Calculated properties

rhombohedral ZrTiPt<sub>2</sub>Si<sub>2</sub> [R3m] | DFT (r2SCAN) | unit-cell edge length a 4.228 Å | c lattice constant 20.84 Å | density ρ 9.038 g cm⁻³ | average nearest-neighbor distance 2.540 Å | shortest interatomic distance 2.499 Å
tetragonal MgCd<sub>4</sub>S<sub>5</sub> [I-4] | DFT (r2SCAN) | unit-cell edge length a 9.224 Å | c lattice constant 5.837 Å
Y2HfN3 [P-3m1], neutral C interstitial, 24-atom cell | r2SCAN+rVV10+SOC | DOS near E<sub>F</sub> (about ±0.4 eV) 0.147 states/eV per atom
cubic PdCu<sub>4</sub>Sb [F-43m], neutral interstitial N, 24-atom host supercell, chemical potentials taken from the elemental phases | DFT (r2SCAN) | defect formation energy 1.89 eV
tetragonal FeIr<sub>2</sub>Rh(100) slab [I4/mmm], 5.7 Å thick film | PBEsol+DMFT | calculated electronic band gap 0.00 eV
monoclinic In<sub>5</sub>AlP<sub>4</sub>Sb<sub>2</sub> [Pm] | DFT (PBEsol) | atomic volume 27.4 Å^3/atom
AsP<sub>5</sub>, substitutional Te on the P site (site 2 of 5) in a sheet, sublattice concentration 1/25 | TASK (remark: doubtful) | work function 3.86 eV
MgPtSn [F-43m], neutral Mg vacancy, 24-atom cell, from the pure elements | DFT (PBEsol) | defect formation energy 2.38 eV
tetragonal Ag<sub>2</sub>GaBO<sub>4</sub> [I-4] | r2SCANh | calculated maximum gap around the Fermi energy 1.743 eV | calculated energy gap between occupied and unoccupied states 1.743 eV
tetragonal FePtCu<sub>2</sub>(110) slab [P4mm], 5.7 Å thick film | PBEsol+DMFT | largest lasting magnetic moment of any d shell in the paramagnetic regime 2.805 μB | largest unscreened (instantaneous) d-shell local moment 2.930 μB
rhombohedral V<sub>2</sub>AlC(11-20) slab [R3m], 8.6 Å thick film | DFT-LDA | work function 4.09 eV
thortveitite-type Sc<sub>2</sub>Si<sub>2</sub>O<sub>7</sub> | DD-r2SCANH | calculated maximum gap around the Fermi energy 8.085 eV | calculated energy gap between occupied and unoccupied states 8.085 eV